Calculated properties

- Ni4TiGeO8 (F-43m, no. 216), (311) surface plane, outermost layer half a layer of Ni, subsurface 4 O and Ti, from the bulk band edges: HSE06 ionization potential 6.55 eV
- LiYW2O8 (P2/c, no. 13), (011) surface plane, outermost layer O, subsurface half a layer of Li2O2 and W, from the bulk band edges: r2SCAN ionization potential 7.99 eV
- Ba2Pd(AsO4)2 (C2/m, no. 12), (001) surface plane, outermost layer O, subsurface O and Ba, from the bulk band edges: r2SCAN ionization potential 5.52 eV
- Ag2CdSiTeS3 (Cm, no. 8), (111) surface plane, outermost layer Ag, subsurface S, from the bulk band edges: r2SCAN ionization potential 5.39 eV
- MgCN2 (R-3m, no. 166), (10-14) surface plane, outermost layer N, subsurface MgC, from the bulk band edges: r2SCAN ionization potential 6.31 eV
- MnPtF6 (R-3), (01-12) surface, ending in F over 2 F, from the bulk band edges: HSE06 ionization potential 9.01 eV
- IrSbP (P21/c, no. 14), (001) surface plane, outermost layer Sb, subsurface P, from the bulk band edges: HSE06 ionization potential 5.17 eV
- Na3InCl6 (P-31c, no. 163), (0001) surface plane, outermost layer Na, subsurface 3 Cl, from the bulk band edges: HSE06 ionization potential 9.80 eV
- chalcopyrite ZnGeP2 (I-42d, no. 122), (101) surface plane, outermost layer half a layer of P, subsurface Zn, P and Ge, from the bulk band edges: r2SCAN ionization potential 4.94 eV
- tetrarooseveltite (BiAsO4), (101) surface plane, outermost layer Bi, subsurface O, from the bulk band edges: r2SCAN ionization potential 6.54 eV
- MgAl2SiN4 (I-42m, no. 121), (110) surface plane, outermost layer N, subsurface 2 Al, from the bulk band edges: r2SCAN ionization potential 6.50 eV
- Mg3Ta2O8 (C2/c, no. 15), (001) surface plane, outermost layer Mg, subsurface O, from the bulk band edges: HSE06 ionization potential 8.52 eV
- NbIrS4 (Pmn21, no. 31), (013) surface plane, outermost layer S, subsurface S, NbS (out of Nb2S), half a layer of S, S, IrS (out of IrS2), Nb, S and Ir2S2, from the bulk band edges: HSE06 ionization potential 6.20 eV
- β-CoB4O7, (001) surface plane, outermost layer half a layer of O, subsurface half a layer of B, half a layer of O and CoB2O3, from the bulk band edges: r2SCAN+U ionization potential 6.92 eV
- CuMoF6 (P-1), (010) surface, ending in F over F and F, from the bulk band edges: HSE06 ionization potential 7.83 eV
- Cs2Te2 (Pbam), (100) surface, ending in Cs over Te, from the bulk band edges: r2SCAN+rVV10 ionization potential 2.32 eV
- SrCu2O3 (Cmmm, no. 65), (001) surface plane, outermost layer half a layer of Sr, subsurface Cu2O3, from the bulk band edges: r2SCAN ionization potential 2.02 eV
- CuGa4AlTe8 (P-42m, no. 111), (101) surface plane, outermost layer 2 Te, subsurface 2 Ga, from the bulk band edges: HSE06 ionization potential 5.46 eV
- alpha-UOF4, (10-10) surface plane, outermost layer O, subsurface half a layer of F and U, from the bulk band edges: r2SCAN ionization potential 9.41 eV
- ordered InAs0.25P0.75 (P-43m, no. 215), (100) surface plane, outermost layer half a layer of AsP, subsurface 2 In, from the bulk band edges: HSE06 ionization potential 5.51 eV
- Sr2Mn2O5 (Pbam, no. 55), (100) surface plane, outermost layer O (out of SrO), subsurface Mn, Sr (out of SrO) and O, from the bulk band edges: HSE06 ionization potential 4.84 eV
- Pb2NbO2(SeO3)2Cl (P21, no. 4), (001) surface plane, outermost layer Cl, subsurface Pb and O, from the bulk band edges: HSE06 ionization potential 7.62 eV
- CaCu3O4 (Pm-3n), (110) surface, ending in half a plane of CuO2 over Cu, from the bulk band edges: HSE06 ionization potential 6.49 eV
- Ruddlesden-Popper Ba2ZrO4 (I4/mmm), (001) surface, ending in O over Ba, from the bulk band edges: r2SCAN ionization potential 3.95 eV